DFT results

Calculations on the reaction Ru(EtCp)(dmpd)* + O* → Ru(dmpd)* + cyclo[C(CH2CH3)(O)CHCHCHCH]* on Ru(0001) precovered with 5.0 O per nm² (1.59 nm² cell, dmpd: 2,4-dimethylpentadienyl) with harmonic transition-state theory on optB88-vdW//rev-vdW-DF2 (remark: the same calculation in rev-vdW-DF2 missed its lab check on clean surfaces' barriers; a lower path, on which other bonds change too, may exist; DFT didn't follow the whole path; may be too fast, as any rise to the separated fragments isn't counted) yield a log10 of the forward reaction rate per site in s⁻¹ at unit coverages and 200 °C of -6.8, a log10 of the forward reaction rate per site in s⁻¹ at unit coverages and 300 °C of -3.3 and a log10 of the forward reaction rate per site in s⁻¹ at unit coverages and 400 °C of -0.9. With harmonic transition-state theory on RPBE//rev-vdW-DF2, we obtain for the reaction MoOI3* → MoI3* + O* on Mo(110) (remark: further bonds break past the saddle) a log10 of the rate constant of the forward reaction in s⁻¹ at 200 °C of 12.4, a log10 of the rate constant of the forward reaction in s⁻¹ at 300 °C of 12.4 and a log10 of the rate constant of the forward reaction in s⁻¹ at 400 °C of 12.4.